polar orthorhombic (Pca21) Hf0.5Zr0.5O2 with La on 6.25% of the cation sites and H on 3.12% of the anion sites, 0 GPa, Hf15Zr15La2O62H2 quasirandom supercell, single configuration
functional: r2SCAN+rVV10
density: 8.093 g/cm³
effective polar phonon frequency: 309 cm-1

gas-phase oxidative addition of H2O at Rh(hfac)(CO)2 to form RhH(hfac)(OH)(CO)2, hfac: hexafluoroacetylacetonate
functional: transition-state theory with Eckart tunneling on ωB97M-V//ωB97X-D3(BJ)
remark: this method missed its lab check on rates; may be far slower at low pressure
log10 of the reaction probability per collision (100 °C, high-pressure limit): -28.7
log10 of the reaction probability per collision (200 °C, high-pressure limit): -23.5
log10 of the reaction probability per collision (300 °C, high-pressure limit): -20.0
log10 of the reaction probability per collision (400 °C, high-pressure limit): -17.6

otherwise adsorbate-free GaN(10-10) surface, reaction Ga(CH3)3(g) + NH2* → NH(Ga(CH3)2)* + CH4(g) (exchange with a surface group; the two bonds swap partners) at a surface Ga atom, neighbouring N site occupied by H, cell area 1.32 nm²
functional: ωB97M-V//r2SCAN+rVV10
remark: not checked against measurements
adsorption energy before reaction (negative if bound): -1.65 eV
reaction energy (from the separated reactants to the separated products): -1.48 eV
reaction energy (from the separated reactants to the adsorbed products, before desorption): -1.86 eV
desorption energy of the gaseous product: 0.38 eV

the reaction CH3NCH2* → CH3NCH* + H* on Co/Si-terminated CoSi2(110)
functional: RPBE//rev-vdW-DF2
activation barrier from the adsorbed reactant: 0.70 eV
energy of the transition state relative to the gas-phase reactant: -0.42 eV

amorphous Ga2O3, O atom (bonded to 4 Ga; to 3 Ga without the defect; 3.77 Å from the defect) at an O vacancy with one H 2.4 Å away (charge -1; as H on metal; the missing O was bonded to 4 Ga; the metals nearest to the vacant site are Ga at 1.2 Å, Ga at 1.5 Å, Ga at 3.2 Å, Ga at 3.4 Å and Ga at 3.4 Å)
functional: r2SCAN
remark: not checked against measurements; a learned potential made the glass; metals trap two of the electrons; without the cell's charged background, about 0.2 eV higher per unit of positive charge; with the core hole its sign may differ
initial-state O 1s binding-energy shift (relative to its element's mean in the defect-free film): 0.63 eV
initial-state O 1s binding-energy shift (relative to the same atom without the defect): 0.11 eV

the transition state of the gas-phase oxidative addition RhH(CO)3 + Cl2 → RhHCl2(CO)3, singlet path
functional: ωB97X-D3(BJ)
remark: spin-contaminated
magnitude of the imaginary frequency: 1756 cm-1
total Hirshfeld charge on the first reactant's atoms: 0.07 e
magnitude of the net spin population on the first reactant's atoms: 0.28

CNH2 adsorbed on Al/Cu-terminated η2-CuAl(001) (axes b < c < a)
functional: RPBE//rev-vdW-DF2
remark: the same calculation in rev-vdW-DF2 missed its lab check
formation energy (against CH4(g), NH3(g) and H2(g)): 2.77 eV

missing O atom with H added, near the boundary of amorphous HfO2 on amorphous SiO2, within non-crystalline SiO2, 5.5 Å from interface no. 1
functional: HSE06
remark: one site in one model; the passivant doesn't stay bonded at the defect; this method missed its lab check
isotropic Si-29 hyperfine coupling of the atom with the most spin (charge state +2): -1081.0 MHz